{"compound": "BaAgAuGa₂", "space_group": "Imm2", "method": "r2SCAN", "average net Bader charge per Ba atom [e]": 1.31, "average net Bader charge per Ag atom [e]": -0.28, "average net Bader charge per Au atom [e]": -0.93, "average net Bader charge per Ga atom [e]": -0.05}
{"compound": "Na₂HoWO₄(PO₄)", "space_group": "Ibca", "method": "r2SCAN", "average net Bader charge per Na atom [e]": 0.91, "average net Bader charge per Ho atom [e]": 2.29, "average net Bader charge per W atom [e]": 2.94, "average net Bader charge per P atom [e]": 3.88, "average net Bader charge per O atom [e]": -1.37}
{"compound": "Cs₂ZrI₂Br₄", "space_group": "I4/mmm", "method": "r²SCAN+rVV10", "average net Bader charge per Cs atom [e]": 0.85, "average net Bader charge per Zr atom [e]": 2.21, "average net Bader charge per I atom [e]": -0.61, "average net Bader charge per Br atom [e]": -0.67}
{"compound": "Ti₆CCl₁₂", "space_group": "P1", "method": "r²SCAN+U", "average net Bader charge per Ti atom [e]": 1.73, "average net Bader charge per C atom [e]": -2.15, "average net Bader charge per Cl atom [e]": -0.69}
{"compound": "Pu₆P₅Cl", "space_group": "C2/m", "method": "r2SCAN", "average net Bader charge per Pu atom [e]": 1.52, "average net Bader charge per P atom [e]": -1.65, "average net Bader charge per Cl atom [e]": -0.89}
{"compound": "YbTi(PO₄)₂", "space_group": "C2/m", "method": "r²SCAN+U", "average net Bader charge per Yb atom [e]": 2.10, "average net Bader charge per Ti atom [e]": 2.29, "average net Bader charge per P atom [e]": 3.89, "average net Bader charge per O atom [e]": -1.52}
{"compound": "KBSe₄", "space_group": "C2/c", "method": "r²SCAN+rVV10", "average net Bader charge per K atom [e]": 0.83, "average net Bader charge per B atom [e]": 0.88, "average net Bader charge per Se atom [e]": -0.43}
{"compound": "Hf₂FeRu", "space_group": "P4/mmm", "method": "r2SCAN", "average net Bader charge per Hf atom [e]": 1.42, "average net Bader charge per Fe atom [e]": -1.06, "average net Bader charge per Ru atom [e]": -1.78}
{"compound": "Na₄Y₃PaSe₈", "space_group": "R-3m", "method": "r²SCAN+rVV10", "average net Bader charge per Na atom [e]": 0.86, "average net Bader charge per Y atom [e]": 1.93, "average net Bader charge per Pa atom [e]": 1.99, "average net Bader charge per Se atom [e]": -1.40}
{"compound": "Zr₆BAs₂", "space_group": "P-62m", "method": "r2SCAN", "average net Bader charge per Zr atom [e]": 0.95, "average net Bader charge per B atom [e]": -1.98, "average net Bader charge per As atom [e]": -1.88}
{"compound": "PtTiS4", "space_group": "P2/m", "method": "r²SCAN+rVV10", "average net Bader charge per Pt atom [e]": 0.51, "average net Bader charge per Ti atom [e]": 1.89, "average net Bader charge per S atom [e]": -0.60}
{"compound": "AgCN", "space_group": "R3m", "method": "r²SCAN+rVV10", "average net Bader charge per Ag atom [e]": 0.59, "average net Bader charge per C atom [e]": 0.87, "average net Bader charge per N atom [e]": -1.46}